Computed values

Calculations on CCHCHCHC(C)CHC* + O* → CCHC(C)CHCCHC* + OH* on Ru(10-11) with optB88-vdW//rev-vdW-DF2 (remark: not checked against measurements) yield a surface reaction energy ΔE, each adsorbate in its own cell of 0.20 eV. Calculations on a single Sn adatom on 1L-MoS2 with r2SCAN+rVV10 (remark: this method missed its lab check on metal adatoms; functionals disagree on its spin) yield an energy of adsorption from the free atom (negative for stable adsorption) of -1.187 eV. Calculations on a Zn atom (bonded to 4 O; to 5 O without the defect; 3.33 Å from the defect) at interstitial H (charge +1; as a hydroxyl; nearest metals Ga at 2.3 Å, Ga at 2.7 Å, In at 2.8 Å, Zn at 2.9 Å and In at 3.0 Å) in amorphous InGaZnO4 (cooled at 3 K/ps) with r²SCAN (remark: such values missed their lab check; a learned potential made the glass; includes a lasting rearrangement of the glass) yield an electric quadrupole interaction constant C_Q(⁶⁷Zn) of 23.5 MHz and an electric-field-gradient (EFG) asymmetry η of 0.08. With rev-vdW-DF2, we obtain for Ir(acac)(CO)2 adsorbed on Ir(111) precovered with 5.6 CO per nm² (1.61 nm² cell, acac: acetylacetonate) a q_ads (Bader) of -0.06 e, a ΔΦ_ads of -0.95 eV and a highest harmonic vibrational frequency of the adsorbate of 3126 cm⁻¹. With ωB97M-V/SMD//B3LYP-D4, we obtain for the fourth transition state in the aqueous cleavage of the Si-O bond of Si(OH)2F-OSiH3 (a cluster model of SiO2) by water (helped by H2SO4) (3 further explicit waters, etchant at 1 mol/L, its parts already together, associative path; at this point: Si-O breaks) a Si-O Wiberg bond order (bond to the leaving group) of 0.20, an IAO charge on the central Si atom of 1.97 e and an IAO charge on the leaving O of -0.86 e. Calculations on the dissociation of adsorbed Si2H6 into adsorbed SiH3SiH2 and H on Si/Ti-terminated C54 TiSi2(131) (a < b < c setting) with rev-vdW-DF2 yield a dTS(Si-H), breaking bond of 1.88 angstrom, a ν‡ (magnitude of the imaginary frequency, fixed slab) of 392 cm⁻¹, a net Bader charge on the adsorbate in the activated complex of -0.76 e and a ΔZPE‡ (forward) of -0.05 eV. With r²SCAN, we obtain for the point defect Ar_Sc in scandium trialuminide (Al3Sc) (space group Pm-3m, #221) (remark: not checked against measurements) an E_f − E_f,min for Ar sites, Al-rich limit bounded by zero native defect formation energy of 0.00 eV, an E_f − E_f,min for Ar sites, Sc-rich limit bounded by zero native defect formation energy of 1.58 eV and a relative formation energy of Ar (most stable site = 0) at chemical potentials midway between the two limits of 0.00 eV. With harmonic transition-state theory on rev-vdW-DF2, we obtain for CH3CNCH2(a) → CH3CNCH(a) + H(a) on IrAl(110)-Al/Ir (remark: this method missed its lab check on barriers) a decadic logarithm of the forward rate coefficient in s⁻¹ at 200 °C of 10.2, a decadic logarithm of the forward rate coefficient in s⁻¹ at 300 °C of 10.8, a decadic logarithm of the forward rate coefficient in s⁻¹ at 400 °C of 11.3 and a log₁₀(k_−1/s⁻¹), reverse step, per site with θ = 1 for each reacting adsorbate, T = 300 °C of 4.6.